DFT results

ordered Hg₀.₈Zn₀.₂Te (space group I4̄m2, #119) | GGA-PBE (remark: without LO-TO splitting) | highest optical phonon frequency at Γ: 165 cm-1
Fe₂AsCl (space group P4mm, #99), two-dimensional crystal, 2-layer | rev-vdW-DF2 | cleaving energy: 0.38 J/m2
ferrite (Fe), (001) face, 12.7 Å thick film | GGA-PBE | surface energy σ: 2.55 J/m2; vs observed: Fe (Im-3m): mean surface energy = 2.1 J/m² (generally measured just below the melting point)
(001)-oriented ordered W₀.₅Mo₀.₅ surface (space group Imma, #74), 8.9 Å thick film | EAM (force field) | surface energy σ: 2.40 J/m2
PdSeS (space group P21/c), neutral Se-on-S antisite, 24-atom cell | GGA-PBEsol | average DOS within approximately ±0.4 eV of the Fermi level: 0.224 states/eV per atom
(100)-oriented Ga₅PAs₂Sb₂ surface (space group Imm2, #44), 4.2 Å thick film | GGA-PBE | ionization potential: 5.13 eV
Mg2Ag (space group I4/mmm), (001) surface, 5.0 Å film | GGA-PBEsol | surface energy σ: 0.79 J/m2
(101̄0)-oriented Ti₂Ga surface (space group P6₃/mmc, #194), 15.5 Å thick film | LDA (remark: doubtful: it includes the strain energy of another functional's geometry) | surface energy σ: 2.49 J/m2
CsK3SeS5 (space group Cm) | GGA-PBEsol | calculated bandgap energy: 1.16 eV
(112̄0)-oriented Mg₂AsI surface (space group P3m1, #156), 6.2 Å thick film | PET-OMat-S (machine-learned potential) | surface energy σ: 0.46 J/m2
Ti₂Ni₂AlSb (space group R3m, #160), substitutional Zr on the Ti site (Zr_{Ti}) (site 1 of 2), 1 in every 8 substituted | PET-MAD-S 1.6 (machine-learned potential) | substitutional energy: -0.23 eV
(110)-oriented Nb₃MoCo₂ surface (space group Fmm2, #42), 4.2 Å thick film | GGA-PBEsol | surface energy σ: 2.87 J/m2
ordered Sn₀.₅Ge₀.₅O₂ (space group I4₁md, #109) | GGA-PBE | lattice parameter a: 6.617 Å | lattice parameter c: 6.150 Å | ρ: 6.299 g/cm³ | average nearest-neighbour interatomic distance: 1.933 Å | minimum interatomic distance: 1.892 Å
zinc-blende CdTe (space group F-43m), (110) surface, 13.8 Å film | PET-OMAD-S+D3(BJ) (machine-learned potential) | surface energy σ: 0.48 J/m2
A15 Nb₃Pt | GGA-PBE (remark: doubtful) | average DOS within approximately ±0.4 eV of the Fermi level: 1.060 states/eV per atom
Li₃Pb (space group Fm3̄m, #225), neutral Pb monovacancy (V_{Pb}), supercell of 32 atoms, under lead-rich conditions | LAK (remark: doubtful: it includes the strain energy of another functional's geometry) | defect formation energy: 1.64 eV
IrPd₃ (space group P3̄m1, #164) | PET-OMat-S (machine-learned potential) | ΔHf: 0.06 eV per atom
CuAu-ordered InGaP2 (space group P-4m2), S substituting for P, 1 in 16 | PET-OMat-S (machine-learned potential) | substitutional energy: -0.30 eV
Sn₂S₂SeTe (space group P3m1, #156), substitutional Bi on the Te site (Bi_{Te}), ε_biaxial = +1%, strain plane (0001) in the ordered-cell basis, doping level 1/4 | PBE+D3(BJ) | average DOS within approximately ±0.4 eV of the Fermi level: 0.390 states/eV per atom
GeSi9C4 (space group Cm), P substituting for Si (site 4 of 9), 1 in 18 | PET-OMat-S (machine-learned potential) | substitutional energy: -0.14 eV
(110)-oriented CoAuCuIn surface (space group F4̄3m, #216), 6.4 Å thick film | AM05 (remark: doubtful) | surface energy σ: 1.50 J/m2
(001)-oriented NaCl-type YBi surface, 12.7 Å thick film | MACE-MPA-0 (machine-learned potential) | surface energy σ: 0.46 J/m2
KZnF₃ fluoroperovskite, substitutional Ag on the Zn site (Ag_{Zn}), 1 in every 8 substituted | GGA-PBE | substitutional energy: 4.01 eV
K₃TaNbSbO₉ (space group Amm2, #38) | GGA-PBEsol (remark: doubtful) | directionally averaged hole effective mass (harmonic mean): 1.331 mₑ